Task: estimate the r²SCAN result for Nd2NiSb4 [P-4m2].
Answer: plasma energy in r2SCAN 3.71 eV, resistivity at 300 K of a square wire 8 nm wide in r2SCAN 37.8 μΩ cm, phonon-limited resistivity at 77 K by Ziman's formula in r2SCAN 6.21 μΩ cm, Drude lifetime of the electrons at 300 K in r2SCAN 10.9 fs, rise of the phonon-limited resistivity with temperature at 300 K in r2SCAN 0.349 % per K and ratio of the highest to the lowest resistivity by direction 9.90

Task: estimate the the bands' velocities (r2SCAN, with PBEsol's spin-orbit correction) result for ThTl3 [Pm-3m].
Answer: plasma energy in r2SCAN 5.73 eV

Q: What does the bands' velocities (r2SCAN, with PBEsol's spin-orbit correction) give for CaPd2Au4 [I4/mmm]?
A: The plasma energy in r2SCAN is 4.08 eV.

Q: What does r²SCAN give for Zr3ZnO [Cmcm]?
A: The plasma energy in r2SCAN is 3.47 eV, the resistivity at 300 K of a square wire 8 nm wide in r2SCAN is 33.8 μΩ cm, the phonon-limited resistivity at 77 K by Ziman's formula in r2SCAN is 8.37 μΩ cm, the Drude lifetime of the electrons at 300 K in r2SCAN is 7.4 fs, the rise of the phonon-limited resistivity with temperature at 300 K is 0.367 % per K and the ratio of the highest to the lowest resistivity by direction in r2SCAN is 5.52.

Q: What does r²SCAN give for HgIn4Te3 [P2/c]?
A: The plasma energy in r2SCAN is 2.66 eV, the resistivity at 300 K of a square wire 8 nm wide in r2SCAN is 157.0 μΩ cm, the phonon-limited resistivity at 77 K by Ziman's formula in r2SCAN is 28.72 μΩ cm, the Drude lifetime of the electrons at 300 K in r2SCAN is 5.5 fs, the rise of the phonon-limited resistivity with temperature at 300 K in r2SCAN is 0.339 % per K and the ratio of the highest to the lowest resistivity by direction in r2SCAN is 1.19.

Task: estimate the the bands' velocities (r2SCAN, with PBEsol's spin-orbit correction) result for Na5Sn2 [R-3m].
Answer: plasma energy in r2SCAN 2.80 eV

Q: What does the bands' velocities (r2SCAN, with PBEsol's spin-orbit correction) give for FeSi-type ZrSb?
A: The plasma energy in r2SCAN is 3.76 eV.

Task: estimate the r²SCAN result for BaAg2Zn3 [Cmcm].
Answer: plasma energy in r2SCAN 4.35 eV, resistivity at 300 K of a square wire 8 nm wide in r2SCAN 50.6 μΩ cm, phonon-limited resistivity at 77 K by Ziman's formula in r2SCAN 8.03 μΩ cm, Drude lifetime of the electrons at 300 K 6.97 fs, rise of the phonon-limited resistivity with temperature at 300 K in r2SCAN 0.343 % per K and ratio of the highest to the lowest resistivity by direction in r2SCAN 1.20

Task: estimate the r²SCAN result for CaRe2Si2 [Imma].
Answer: plasma energy in r2SCAN 3.36 eV, resistivity at 300 K of a square wire 8 nm wide in r2SCAN 39.0 μΩ cm, phonon-limited resistivity at 77 K by Ziman's formula in r2SCAN 5.45 μΩ cm, Drude lifetime of the electrons at 300 K in r2SCAN 10.4 fs, rise of the phonon-limited resistivity with temperature at 300 K 0.378 % per K and ratio of the highest to the lowest resistivity by direction in r2SCAN 6.83

Q: What does r²SCAN give for Sc3Rh2Ga9 [Immm]?
A: The plasma energy in r2SCAN is 3.13 eV, the resistivity at 300 K of a square wire 8 nm wide in r2SCAN is 58.6 μΩ cm, the phonon-limited resistivity at 77 K by Ziman's formula in r2SCAN is 6.78 μΩ cm, the Drude lifetime of the electrons at 300 K in r2SCAN is 11.7 fs, the rise of the phonon-limited resistivity with temperature at 300 K is 0.361 % per K and the ratio of the highest to the lowest resistivity by direction in r2SCAN is 1.87.

Q: What does r²SCAN give for ScPd6In8 [R-3]?
A: The plasma energy in r2SCAN is 4.10 eV, the phonon-limited resistivity at 77 K by Ziman's formula in r2SCAN is 3.19 μΩ cm, the Drude lifetime of the electrons at 300 K in r2SCAN is 17.7 fs, the rise of the phonon-limited resistivity with temperature at 300 K in r2SCAN is 0.348 % per K, the ratio of the highest to the lowest resistivity by direction in r2SCAN is 1.00 and the phonon-limited resistivity at 300 K along the best direction in r2SCAN is 16.44 μΩ cm.

Task: estimate the the bands' velocities (r2SCAN, with PBEsol's spin-orbit correction) result for fcc Ir [Fm-3m] (spin-orbit: if heavy).
Answer: plasma energy in r2SCAN 10.10 eV

Task: estimate the r²SCAN result for Zr2PbN [P6_3/mmc].
Answer: plasma energy in r2SCAN 5.55 eV, resistivity at 300 K of a square wire 8 nm wide in r2SCAN 25.7 μΩ cm, phonon-limited resistivity at 77 K by Ziman's formula in r2SCAN 2.88 μΩ cm, Drude lifetime of the electrons at 300 K in r2SCAN 7.8 fs, rise of the phonon-limited resistivity with temperature at 300 K 0.386 % per K and ratio of the highest to the lowest resistivity by direction in r2SCAN 2.26

Task: estimate the r²SCAN result for Ca2PtIn8 [P4/mmm].
Answer: plasma energy in r2SCAN 5.18 eV, resistivity at 300 K of a square wire 8 nm wide in r2SCAN 33.5 μΩ cm, phonon-limited resistivity at 77 K by Ziman's formula in r2SCAN 4.55 μΩ cm, Drude lifetime of the electrons at 300 K in r2SCAN 8.6 fs, rise of the phonon-limited resistivity with temperature at 300 K in r2SCAN 0.343 % per K and ratio of the highest to the lowest resistivity by direction in r2SCAN 1.63

Q: What does r²SCAN give for LiLa2Ni4Ge3 [P-4m2]?
A: The plasma energy in r2SCAN is 3.55 eV, the resistivity at 300 K of a square wire 8 nm wide in r2SCAN is 68.5 μΩ cm, the phonon-limited resistivity at 77 K by Ziman's formula in r2SCAN is 12.57 μΩ cm, the Drude lifetime of the electrons at 300 K in r2SCAN is 5.9 fs, the rise of the phonon-limited resistivity with temperature at 300 K in r2SCAN is 0.351 % per K and the ratio of the highest to the lowest resistivity by direction is 1.74.

Q: What does r²SCAN give for Zr8O3N2 [C2/m]?
A: The plasma energy in r2SCAN is 1.74 eV, the resistivity at 300 K of a square wire 8 nm wide in r2SCAN is 117.0 μΩ cm, the phonon-limited resistivity at 77 K by Ziman's formula in r2SCAN is 13.20 μΩ cm, the Drude lifetime of the electrons at 300 K in r2SCAN is 14.0 fs, the rise of the phonon-limited resistivity with temperature at 300 K is 0.395 % per K and the ratio of the highest to the lowest resistivity by direction in r2SCAN is 1.85.

Q: What does r²SCAN give for 211 MAX phase Nb2AlC?
A: The plasma energy in r2SCAN is 4.76 eV, the resistivity at 300 K of a square wire 8 nm wide in r2SCAN is 20.6 μΩ cm, the phonon-limited resistivity at 77 K by Ziman's formula in r2SCAN is 1.56 μΩ cm, the Drude lifetime of the electrons at 300 K in r2SCAN is 13.3 fs, the rise of the phonon-limited resistivity with temperature at 300 K in r2SCAN is 0.425 % per K and the ratio of the highest to the lowest resistivity by direction in r2SCAN is 5.05.

Task: estimate the the bands' velocities (r2SCAN, with PBEsol's spin-orbit correction) result for CaTa2Ru3 [P-3m1] (spin-orbit: if heavy).
Answer: plasma energy in r2SCAN 3.74 eV

Task: estimate the r²SCAN result for La4Zn2O [I4/mmm].
Answer: plasma energy in r2SCAN 2.42 eV, resistivity at 300 K of a square wire 8 nm wide in r2SCAN 82.5 μΩ cm, phonon-limited resistivity at 77 K by Ziman's formula in r2SCAN 10.47 μΩ cm, Drude lifetime of the electrons at 300 K in r2SCAN 15.9 fs, rise of the phonon-limited resistivity with temperature at 300 K 0.349 % per K and ratio of the highest to the lowest resistivity by direction in r2SCAN 1.12

Task: estimate the r²SCAN result for Pt4B3 [C2/c].
Answer: plasma energy in r2SCAN 4.63 eV, resistivity at 300 K of a square wire 8 nm wide in r2SCAN 42.0 μΩ cm, phonon-limited resistivity at 77 K by Ziman's formula in r2SCAN 6.06 μΩ cm, Drude lifetime of the electrons at 300 K in r2SCAN 7.5 fs, rise of the phonon-limited resistivity with temperature at 300 K 0.370 % per K and ratio of the highest to the lowest resistivity by direction in r2SCAN 2.52

Task: estimate the r²SCAN result for BaCu3As2 [C2/m].
Answer: plasma energy in r2SCAN 3.02 eV, resistivity at 300 K of a square wire 8 nm wide in r2SCAN 34.4 μΩ cm, phonon-limited resistivity at 77 K by Ziman's formula in r2SCAN 9.64 μΩ cm, Drude lifetime of the electrons at 300 K in r2SCAN 11.2 fs, rise of the phonon-limited resistivity with temperature at 300 K 0.348 % per K and ratio of the highest to the lowest resistivity by direction in r2SCAN 4.68

Task: estimate the the bands' velocities (r2SCAN, with PBEsol's spin-orbit correction) result for RaNb7O9 [P4/mmm].
Answer: plasma energy in r2SCAN 2.87 eV

Q: What does r²SCAN give for Zr5Si2As2 [Cmce]?
A: The plasma energy in r2SCAN is 2.14 eV, the resistivity at 300 K of a square wire 8 nm wide in r2SCAN is 74.2 μΩ cm, the phonon-limited resistivity at 77 K by Ziman's formula in r2SCAN is 7.70 μΩ cm, the Drude lifetime of the electrons at 300 K in r2SCAN is 19.7 fs, the rise of the phonon-limited resistivity with temperature at 300 K is 0.372 % per K and the ratio of the highest to the lowest resistivity by direction in r2SCAN is 1.80.

Q: What does r²SCAN give for Sr2Ag5Cd5 [Pmmm]?
A: The plasma energy in r2SCAN is 6.14 eV, the resistivity at 300 K of a square wire 8 nm wide in r2SCAN is 17.5 μΩ cm, the phonon-limited resistivity at 77 K by Ziman's formula in r2SCAN is 2.80 μΩ cm, the Drude lifetime of the electrons at 300 K is 10.3 fs, the rise of the phonon-limited resistivity with temperature at 300 K in r2SCAN is 0.341 % per K and the ratio of the highest to the lowest resistivity by direction in r2SCAN is 1.69.

Task: estimate the r²SCAN result for Zr5O2N [C2/c].
Answer: plasma energy in r2SCAN 1.92 eV, resistivity at 300 K of a square wire 8 nm wide in r2SCAN 119.1 μΩ cm, phonon-limited resistivity at 77 K by Ziman's formula in r2SCAN 14.37 μΩ cm, Drude lifetime of the electrons at 300 K 9.7 fs, rise of the phonon-limited resistivity with temperature at 300 K in r2SCAN 0.403 % per K and ratio of the highest to the lowest resistivity by direction in r2SCAN 2.62

Task: estimate the the bands' velocities (r2SCAN, with PBEsol's spin-orbit correction) result for Ca4Pd5PtP6 [Immm].
Answer: plasma energy in r2SCAN 2.93 eV

Q: What does r²SCAN give for RhZn [Pm-3m]?
A: The plasma energy in r2SCAN is 7.30 eV, the resistivity at 300 K of a square wire 8 nm wide in r2SCAN is 15.2 μΩ cm, the phonon-limited resistivity at 77 K by Ziman's formula is 0.84 μΩ cm, the Drude lifetime of the electrons at 300 K in r2SCAN is 19.6 fs, the rise of the phonon-limited resistivity with temperature at 300 K in r2SCAN is 0.354 % per K and the ratio of the highest to the lowest resistivity by direction in r2SCAN is 1.00.

Task: estimate the r²SCAN result for CaZrSb [P4/nmm].
Answer: plasma energy in r2SCAN 2.65 eV, resistivity at 300 K of a square wire 8 nm wide in r2SCAN 41.6 μΩ cm, phonon-limited resistivity at 77 K by Ziman's formula in r2SCAN 4.34 μΩ cm, Drude lifetime of the electrons at 300 K in r2SCAN 25.5 fs, rise of the phonon-limited resistivity with temperature at 300 K 0.360 % per K and ratio of the highest to the lowest resistivity by direction in r2SCAN 23.57

Q: What does r²SCAN give for Pd5SnSe2 [I4/mmm]?
A: The plasma energy in r2SCAN is 2.92 eV, the resistivity at 300 K of a square wire 8 nm wide in r2SCAN is 51.2 μΩ cm, the phonon-limited resistivity at 77 K by Ziman's formula in r2SCAN is 8.31 μΩ cm, the Drude lifetime of the electrons at 300 K in r2SCAN is 12.2 fs, the rise of the phonon-limited resistivity with temperature at 300 K in r2SCAN is 0.354 % per K and the ratio of the highest to the lowest resistivity by direction in r2SCAN is 4.92.

Task: estimate the r²SCAN result for Sc3P2S [Immm].
Answer: plasma energy in r2SCAN 4.43 eV, resistivity at 300 K of a square wire 8 nm wide in r2SCAN 26.8 μΩ cm, phonon-limited resistivity at 77 K by Ziman's formula in r2SCAN 1.08 μΩ cm, Drude lifetime of the electrons at 300 K in r2SCAN 17.9 fs, rise of the phonon-limited resistivity with temperature at 300 K 0.409 % per K and ratio of the highest to the lowest resistivity by direction in r2SCAN 1.07

Q: What does r²SCAN give for Hf5NbC6 [C2/m]?
A: The plasma energy in r2SCAN is 4.60 eV, the resistivity at 300 K of a square wire 8 nm wide in r2SCAN is 39.5 μΩ cm, the phonon-limited resistivity at 77 K by Ziman's formula in r2SCAN is 1.47 μΩ cm, the Drude lifetime of the electrons at 300 K is 14.1 fs, the rise of the phonon-limited resistivity with temperature at 300 K in r2SCAN is 0.482 % per K and the ratio of the highest to the lowest resistivity by direction in r2SCAN is 1.09.

Task: estimate the r²SCAN result for NdGeSi [Imma].
Answer: plasma energy in r2SCAN 5.14 eV, resistivity at 300 K of a square wire 8 nm wide in r2SCAN 26.2 μΩ cm, phonon-limited resistivity at 77 K by Ziman's formula in r2SCAN 4.58 μΩ cm, Drude lifetime of the electrons at 300 K in r2SCAN 7.0 fs, rise of the phonon-limited resistivity with temperature at 300 K in r2SCAN 0.362 % per K and ratio of the highest to the lowest resistivity by direction 2.49